Calculated properties

Co3Pd in Imm2, under biaxial strain of -1.2% in the (010) plane by PBEsol => D(E) averaged from about 0.2 eV below to about 0.2 eV above EF 0.896 states/eV per atom, average Fermi velocity 3.333 10⁵ m/s, spin polarization near the Fermi level -69.35 %, highest spin moment of any atom 1.730 μ_B, E_strain 5.259 meV/atom, average in-plane normal stress (+ tensile, − compressive) -6.054 GPa